First-principles data

Formula, Symmetry, Case, Functional, Remark, Result, measured
TaWSe4, "P-6m2, no. 187", "phosphorus replacing selenium (PSe) (next to 3 Ta), 1 in every 16 substituted", SevenNet-0 (machine-learned potential), doubtful: it includes the strain energy of another functional's geometry, substitution energy E_sub 0.39 eV, -
bcc Fe, Im-3m, "(001) surface, 4.2 Å film", DFT-PBE, -, "near-Fermi-level density of states (DOS, window half-width ≈ 0.2 eV) 1.241 states/eV per atom; spin polarization near the Fermi level -70.38 %; largest on-site spin moment 2.930 μ_B", -
Ti2V2GeSi7, "C2, no. 5", -, SevenNet-0 (machine-learned potential), -, K0 159 GPa, -
(001)-oriented MoSi surface, "P213, no. 198", 4.9 Å thick layer, DFT-PBE, -, work function φ 4.61 eV, -
MgZnW2O8, "P2, no. 3", "fluorine replacing oxygen (FO) (site 3 of 4), 1 in every 16 substituted", DFT-PBE, -, total spin moment per cell 1 μ_B; largest on-site spin moment 0.649 μ_B, -
CoNi2Si6, "Immm, no. 71", -, DFT-PBE, -, volume 13.1 Å^3/atom, -
zinc-blende GaN, "F-43m, no. 216", "silicon replacing gallium (SiGa), 1 in every 16 substituted", MACE-MPA-0 (machine-learned potential), -, substitution energy E_sub -1.10 eV, -
TaGe2, P6222, "(0001) surface, 6.7 Å film", DFT-PBEsol, -, work function φ 4.38 eV, -
CuPt-ordered InGaSb2, "R3m, no. 160", -, DFT-PBEsol, doubtful, "near-Fermi-level density of states (DOS, window half-width ≈ 0.2 eV) 0.027 states/eV per atom", -
ZrTiN2, "P-6m2, no. 187", -, DFT-PBEsol, -, "near-Fermi-level density of states (DOS, window half-width ≈ 0.2 eV) 0.279 states/eV per atom", -
(001)-oriented AuCuAl2 surface, "P21/m, no. 11", 6.3 Å thick layer, DFT-PBEsol, -, work function φ 4.75 eV, -
GeSb2S2Te2, -, "tin replacing antimony (SnSb) (site 1 of 2) in a sheet, x_Sn = 25%", DFT-PBEsol, doubtful, work function φ 4.84 eV, -
CoZn3O4, "Pm, no. 6", -, DFT-PBEsol, -, lattice parameter along the a axis 5.212 angstrom; unit-cell parameter b 3.206 angstrom; c 5.589 angstrom, -
(110)-oriented rock-salt NaCl surface, "Fm-3m, no. 225", 5.9 Å thick layer, r²SCAN+D3(BJ), -, ionization energy 6.37 eV, NaCl (Fm-3m): ionisation energy = 8.54 eV (photoelectric threshold)
zinc-blende ZnSe, F-43m, "neutral H interstitial, 32-atom cell, Zn-rich", DFT-PBEsol, -, defect formation energy 2.18 eV, -
zinc-blende GaAs, F-43m, "(110) surface, 4.0 Å film", HSE06@PBE, -, calculated Eg 2.25 eV, "bulk GaAs (cubic, F-43m): band gap = 1.4 eV (298 K)"
Pb3Sn2SeSTe3, "C2, no. 5", -, DFT-PBEsol, -, volume 30.0 Å^3/atom, -
Fe7Co, "Im-3m, no. 229", "manganese replacing cobalt (MnCo), 1 in every 4 substituted", DFT-PBEsol, -, "lattice parameter along the a axis 5.583 angstrom; ⟨dNN⟩ (dopant site, 8-fold coordination) 2.408 angstrom; relative change in mean atomic volume -0.511 %", -
GeTe, -, sheet, PBE0@PBE, -, ionization energy 4.77 eV, -
TaNb, "Pm-3m, no. 221", -, DFT (r2SCAN), -, "near-Fermi-level density of states (DOS, window half-width ≈ 0.4 eV) 1.314 states/eV per atom", -
AlS, "P63mc, no. 186", -, hybrid DFT (HSE06), -, calculated largest gap near EF 2.212 eV; calculated energy of the lowest unoccupied state relative to the highest occupied state 2.212 eV, -
In2SbBi, "P4mm, no. 99", "neutral antisite indium on the antimony sublattice (InSb), 32 atoms per supercell", PBEsol+D3, -, "near-Fermi-level density of states (DOS, window half-width ≈ 0.4 eV) 0.364 states/eV per atom", -
Cs2ZrPAs, Immm, -, DFT (LDA), doubtful: it includes the strain energy of another functional's geometry, heat of formation -0.26 eV atom⁻¹, -
(11-20)-oriented ZnSnBi2 surface, "R3m, no. 160", 6.9 Å thick layer, PET-OMat-S (machine-learned potential), -, surface energy 0.28 J/m², -